{"compound": "H2CO3 molecule in water", "system": "singlet, protonated at O ×2; ligand, in any protonation state: carbonate", "method": "ωB97M-V/SMD//B3LYP-D4 with 12 explicit outer waters", "mean total intrinsic atomic orbital charge on the outer waters [e]": 0.16}
{"compound": "aqueous [Sc(H2O)7]³⁺ ion", "system": "capped octahedral, singlet", "method": "ωB97M-V/SMD//B3LYP-D4 with 12 explicit outer waters", "mean total intrinsic atomic orbital charge on the outer waters [e]": 0.90}
{"compound": "aqueous [Mn(H2O)6]³⁺ ion", "system": "octahedral coordination, spin multiplicity 5", "method": "ωB97M-V/SMD//B3LYP-D4 with 12 explicit outer waters", "mean total intrinsic atomic orbital charge on the outer waters [e]": 1.02}
{"compound": "[Ir(OH)6]²⁻(aq)", "system": "spin-1/2 octahedral complex", "method": "ωB97M-V/SMD//B3LYP-D4 with 12 explicit outer waters", "mean total intrinsic atomic orbital charge on the outer waters [e]": -0.78}
{"compound": "aqueous C10H18N2O8²⁺", "system": "singlet, protonated at amine N ×2 and carboxyl O ×4; ligand, in any protonation state: ethylenediaminetetraacetate", "method": "ωB97M-V/SMD//B3LYP-D4 with 12 explicit outer waters", "mean total intrinsic atomic orbital charge on the outer waters [e]": 0.44}
{"compound": "[RuO2(OH)(H2O)2]+ in water", "system": "five-coordinate TBP, S = 0", "method": "ωB97M-V/SMD//B3LYP-D4 with 12 explicit outer waters", "remark": "a closed shell was kept, though an open one is lower", "mean total intrinsic atomic orbital charge on the outer waters [e]": 0.46}
{"compound": "[Mo(OH)3(H2O)3](aq)", "system": "S = 3/2 state in an octahedral environment", "method": "ωB97M-V/SMD//B3LYP-D4 with 12 explicit outer waters", "mean total intrinsic atomic orbital charge on the outer waters [e]": -0.05}
{"compound": "[In(OH)2(H2O)4]+ in water", "system": "octahedral, spin multiplicity 1", "method": "ωB97M-V/SMD//B3LYP-D4 with 12 explicit outer waters", "mean total intrinsic atomic orbital charge on the outer waters [e]": 0.32}
{"compound": "aqueous-phase C10H9N2⁺", "system": "singlet, protonated at ring N; ligand, in any protonation state: 2,2′-bipyridine", "method": "ωB97M-V/SMD//B3LYP-D4 with 12 explicit outer waters", "remark": "a structure keeps a stray imaginary mode", "mean total intrinsic atomic orbital charge on the outer waters [e]": 0.01}
{"compound": "C2H4O2 molecule in water", "system": "singlet, protonated at carboxyl O; ligand, in any protonation state: acetate", "method": "ωB97M-V/SMD//B3LYP-D4 with 12 explicit outer waters", "mean total intrinsic atomic orbital charge on the outer waters [e]": 0.01}
{"compound": "aqueous C10H13N2O8³⁻", "system": "singlet, protonated at amine N; ligand, in any protonation state: ethylenediaminetetraacetate", "method": "ωB97M-V/SMD//B3LYP-D4 with 12 explicit outer waters", "mean total intrinsic atomic orbital charge on the outer waters [e]": -0.96}
{"compound": "[Sb(OH)3](aq)", "system": "trigonal pyramid, spin singlet", "method": "ωB97M-V/SMD//B3LYP-D4 with 12 explicit outer waters", "mean total intrinsic atomic orbital charge on the outer waters [e]": -0.10}
{"compound": "aqueous-phase C2H9N2⁺", "system": "singlet, protonated at amine N; ligand, in any protonation state: ethylenediamine", "method": "ωB97M-V/SMD//B3LYP-D4 with 12 explicit outer waters", "mean total intrinsic atomic orbital charge on the outer waters [e]": 0.05}
{"compound": "C5H2F6O2 molecule in water", "system": "singlet, closed by a hydrogen bond from an acidic OH to another of its oxygens, protonated at carbonyl O; ligand, in any protonation state: hexafluoroacetylacetonate", "method": "ωB97M-V/SMD//B3LYP-D4 with 12 explicit outer waters", "mean total intrinsic atomic orbital charge on the outer waters [e]": -0.04}
{"compound": "[Sn(OH)3(H2O)3]+ in water", "system": "octahedral, spin multiplicity 1", "method": "ωB97M-V/SMD//B3LYP-D4 with 12 explicit outer waters", "remark": "a structure keeps a stray imaginary mode", "mean total intrinsic atomic orbital charge on the outer waters [e]": 0.37}
{"compound": "[Cu(OH)4]²⁻(aq)", "system": "square planar, doublet", "method": "ωB97M-V/SMD//B3LYP-D4 with 12 explicit outer waters", "mean total intrinsic atomic orbital charge on the outer waters [e]": -0.85}
{"compound": "C3H10N2 molecule in water", "system": "singlet; ligand, in any protonation state: 1,3-diaminopropane", "method": "ωB97M-V/SMD//B3LYP-D4 with 12 explicit outer waters", "mean total intrinsic atomic orbital charge on the outer waters [e]": -0.24}
{"compound": "aqueous C6H9N3O2", "system": "singlet, protonated at amine N and ring N; ligand, in any protonation state: L-histidinate", "method": "ωB97M-V/SMD//B3LYP-D4 with 12 explicit outer waters", "mean total intrinsic atomic orbital charge on the outer waters [e]": -0.19}
{"compound": "[Cu(OH)(H2O)](aq)", "system": "linear, spin multiplicity 1", "method": "ωB97M-V/SMD//B3LYP-D4 with 12 explicit outer waters", "mean total intrinsic atomic orbital charge on the outer waters [e]": -0.02}
{"compound": "[Rh(OH)4(H2O)2]⁻ anion in water", "system": "octahedral, spin multiplicity 1", "method": "ωB97M-V/SMD//B3LYP-D4 with 12 explicit outer waters", "mean total intrinsic atomic orbital charge on the outer waters [e]": -0.51}
{"compound": "aqueous-phase C3H5N2⁺", "system": "singlet, protonated at ring N ×2; ligand, in any protonation state: imidazole", "method": "ωB97M-V/SMD//B3LYP-D4 with 12 explicit outer waters", "mean total intrinsic atomic orbital charge on the outer waters [e]": 0.16}
{"compound": "[SiO2(OH)2]²⁻(aq)", "system": "tetrahedral, S = 0", "method": "ωB97M-V/SMD//B3LYP-D4 with 12 explicit outer waters", "mean total intrinsic atomic orbital charge on the outer waters [e]": -0.67}
{"compound": "aqueous [Pt(OH)5(H2O)]⁻", "system": "octahedral, singlet", "method": "ωB97M-V/SMD//B3LYP-D4 with 12 explicit outer waters", "mean total intrinsic atomic orbital charge on the outer waters [e]": -0.48}
{"compound": "[Au(OH)(H2O)3]²⁺ in aqueous solution", "system": "square planar, spin multiplicity 1", "method": "ωB97M-V/SMD//B3LYP-D4 with 12 explicit outer waters", "mean total intrinsic atomic orbital charge on the outer waters [e]": 0.75}